First-principles data

According to PBEsol, a (11-20)-oriented surface of Al2CS (space group R3m, #160) (d_slab = 6.8 Å) has a VBM depth below vacuum of 4.22 eV. According to MACE-MPA-0 (machine-learned potential), CSi11 (space group C2, #5) has a volume of 18.5 Å³ per atom. According to HSE06@PBE, a (001)-oriented surface of γ-TeO2 (space group P2_12_12_1, #19) (d_slab = 8.8 Å) has a calculated Eg of 4.13 eV. As measured, bulk TeO2 (α, P41212) has an optical gap of 3.75 eV. According to PBE, In3Ga3As5Sb (space group Pm, #6) has a volume of 27.7 Å³ per atom. According to PBEsol, neutral As on the Mo site in ordered W0.5Mo0.5P1.5As0.5 (space group Cm, #8) (36-atom supercell) has a mean outward relaxation of the nearest neighbours around the defect of 0.079 Å and a greatest distance moved by any host atom of 0.242 Å. At the PBE level, a (100) surface slab of Au5Ag (roughly 14 Å in thickness, a {111} face of the cubic parent, outermost gold substituted with palladium) shows a calculated Eg of 0.00 eV. According to PW91, a (100)-oriented surface of KAlF4 (space group I-4m2, #119) (d_slab = 18.3 Å) has a VBM depth below vacuum of 8.83 eV. According to PBEsol, a (001) surface slab of Ti2Zn (thickness of about 11 Å, with substitution of the outermost Ti by Hf) has a mean nearest-neighbor separation of 2.772 Å, a geometric thickness (center to center of the outermost atoms) of 9.112 Å and a shortest interatomic distance between a substituted site and the remainder of the film of 2.812 Å. According to PBE, CoC2N2S2 (space group C2/m, #12) has a magnetic moment of 0.14 μB per atom. According to PBEsol, an isolated sheet of ordered Hf0.5Zr0.5O2 has an electron effective mass of 1.41 m₀. According to PW91, the (010) surface of FeB-type TiSi (space group Pnma) (7.3 Å film) has a near-Fermi-level density of states (DOS, window half-width ≈ 0.2 eV) of 0.694 states/eV per atom. At the r2SCAN level, a B atom occupying a C lattice site in NbMoCSi (space group P3m1, #156) (25% B doping) (remark: doubtful: the average over energy may be far from the value at the Fermi level itself, and can even change the other way) shows a near-Fermi-level density of states (DOS, window half-width ≈ 0.4 eV) of 0.588 states/eV per atom.